Simulation summary

Cd2HgSSe2 (space group P3m1), Te replacing Se (next to 1 Cd and 3 Hg), site fraction 1/8; r2SCAN; cell parameter a: 4.309 Å; c: 10.57 Å; mean dopant–neighbour distance over the 4 closest atoms: 2.783 Å; relative change in volume per atom: 1.635 %
ordered Ga0.4Al0.6P (space group I-4m2); HSE06; calculated maximum bandgap in the neighbourhood of the Fermi energy: 2.264 eV; calculated HOMO-LUMO gap: 2.264 eV
TiCl2 (space group C2/m); HSE06+D3; calculated energy band gap: 0.9 eV
Cs3NaTe4 (space group Immm), (010) surface, 6.5 Å film; r2SCAN; E_vac − E_CBM: 1.7 eV
YZr2Zn9 (space group C2/m), Nb replacing Zr, site fraction 1/6; HSE06; energy of substitution: 0.5 eV
ordered HgS0.4Te0.6 (space group I-4m2); r2SCAN; average volume per atom: 32 Å³ per atom
M-YNbO4, Re replacing Y, site fraction 1/8; PBEsol; total spin moment per cell: 2 Bohr magnetons
L10 VIr (space group P4/mmm), Mg replacing vanadium, site fraction 1/16; PBEsol; density of states within about 0.4 eV of the Fermi energy: 1.037 states/eV per atom
NdTeCl(001) (space group P4/nmm), film thickness 8.0 Å; PBEsol+SOC; specific surface energy: 0.5 J/m²
Ta2Co (space group I4/mcm), Ti replacing Ta, site fraction 1/16; HSE06; density of states within about 0.4 eV of the Fermi energy: 0.648 states/eV per atom
double perovskite MgLa2GeO6, Ta replacing Mg, site fraction 1/4; r²SCAN+D3(BJ)-ATM; energy of substitution: 4.9 eV
Sc3Ir2In3, (10-10) film, about 13 Å thick (on the ordered crystal's own axes), with Mg for the outermost Sc; PBEsol; density of states within about 0.2 eV of the Fermi energy: 0.654 states/eV per atom
La4NiGa3 (space group Pmm2), neutral La vacancy (17-fold site), 32-atom cell; HSE06; density of states within about 0.4 eV of the Fermi energy: 0.731 states/eV per atom
HfPd6Ag (space group P4/mmm), Au replacing Pd (next to 4 Ag and 8 Pd), site fraction 1/24; r2SCAN; density of states within about 0.4 eV of the Fermi energy: 0.687 states/eV per atom
Ni3RhAl8 (space group Pm-3m); vdW-DF-cx; density of states within about 0.4 eV of the Fermi energy: 0.452 states/eV per atom
RhSb, slab model of the (001) surface, about 10 Å thick, with bismuth in place of the outermost antimony; HSE06; calculated energy band gap: 0.0 eV
MgLa2SiO6 (space group I4/m), Au replacing Mg, site fraction 1/4; DD-PBE0; calculated HOMO-LUMO gap: 2.689 eV; total spin moment per cell: 1 Bohr magnetons; largest on-site spin moment: 0.555 Bohr magnetons
Hf2WAl2Ga (space group C2/m); N12; average volume per atom: 17 Å³ per atom
V2Co3NiSi6 (space group R3m), neutral Co vacancy (site 3 of 3), 36-atom cell; HSE06; density of states within about 0.4 eV of the Fermi energy: 0.265 states/eV per atom
SrCu2O2 (space group I4_1/amd), N replacing O, 25% N doping; PBEsol (remark: doubtful: the moment doesn't fit the electron count, so bands are partly filled on this k-mesh); calculated maximum bandgap in the neighbourhood of the Fermi energy: 1.306 eV; calculated HOMO-LUMO gap: 0.000 eV; vs experimental value: undoped SrCu2O2 (tetragonal, I41/amd): optical gap = 3.3 eV (direct, approximate)
Sc3Ru2Al(110) (space group P4/mmm), film thickness 6.9 Å; SOGGA (remark: doubtful: it includes the strain energy of another functional's geometry); specific surface energy: 2.0 J/m²
Co2PtCu5 (space group Cmmm), neutral vacant Cu site (next to 4 Co, 6 Cu and 2 Pt), 32-atom supercell; r2SCAN (remark: doubtful); total spin moment per cell: 15.67 Bohr magnetons
FeC6N6H8O2 (space group C2/m), S replacing N (next to 2 C), site fraction 1/12; r²SCAN+rVV10; cell parameter a: 12.45 Å; b-axis lattice constant: 7.355 Å; c: 6.675 Å; mean dopant–neighbour distance over the 2 closest atoms: 1.785 Å; relative change in volume per atom: 6.659 %
Mg2Rh5GaB2 (space group P4/mbm); LDA (VWN); density of states within about 0.4 eV of the Fermi energy: 0.290 states/eV per atom
LaRu2In2B (space group P4/mmm), neutral interstitial He atom, 24-atom supercell; r2SCAN; density of states within about 0.4 eV of the Fermi energy: 0.398 states/eV per atom
RhNi4 (space group I4/mmm), (101) surface, 10.0 Å film; r2SCAN; specific surface energy: 2.3 J/m²
W5Ir4Ni(110) (space group P4/mmm), film thickness 3.9 Å; SevenNet-l3i5 (machine-learned potential); specific surface energy: 2.3 J/m²
Sc4CoNi3(110) (space group P4/mmm), film thickness 8.8 Å; r2SCAN; density of states within about 0.2 eV of the Fermi energy: 0.600 states/eV per atom; near-E_F spin polarization: 3.29 %; largest on-site spin moment: 1.425 Bohr magnetons
SrIrPdGa2(100) (space group P4/nmm), film thickness 8.7 Å; TM; electron work function: 3.7 eV
Ti3Ir(110) (space group Fm-3m), film thickness 4.4 Å; rev-vdW-DF2; calculated energy band gap: 0.0 eV; vs experimental value: bulk Ti3Ir (A15, Pm-3n): band gap = 0 eV (a metal, no gap)
Mn5Fe2Ni3 (space group Cmmm); SevenNet-0 (machine-learned potential); bulk modulus K: 133 GPa
SrMgCu2Ga2 (space group P-3m1); PET-MAD-S 1.6 (machine-learned potential); bulk modulus K: 63 GPa